Computed values

Zn2HgTe3(1 0 0) slab (I-4m2, No. 119), 6.6 Å film by r2SCAN -> surface energy per unit area 0.28 J/m²
ordered GaP0.25As0.75 (P-4m2, No. 115), S_P, 1 in 4 by PBEsol -> substitution energy 0.33 eV
Cu2CoRu(1 1 0) slab (P4/mmm, No. 123), 3.5 Å film by r2SCAN -> DOS within ~0.2 eV of EF 0.538 states/eV per atom, near-EF spin polarization -37.07 %, largest atomic spin magnetic moment 2.087 Bohr magnetons
Cu2Pt3(10-10) slab (P-3m1, No. 164), 7.0 Å film by PBEsol -> workfunction 5.21 eV
Bi2Sc2Sb2Te9, V_Te (q = 0) (site 3 of 9) in a sheet, 30-atom cell by r2SCAN -> calculated largest energy gap near the Fermi level 0.255 eV, calculated energy gap between occupied and unoccupied states 0.117 eV
ilmenite-type VCuO3 (R-3, No. 148), Sr_V, 1 in 8 by r2SCAN -> length of lattice vector a 5.065 Å, c-axis length 13.86 Å, mean dopant-site bond length (CN = 3) 2.272 Å, relative change in volume per atom 4.120 %
CuKS (P6_3/mmc, No. 194), Ba_K, 1 in 8 by HSE06 (remark: doubtful) -> M_tot per cell 0.250 Bohr magnetons, largest atomic spin magnetic moment 0.017 Bohr magnetons
cesium tribromide (Pnma, No. 62) by HSE06 -> calculated Eg 3.51 eV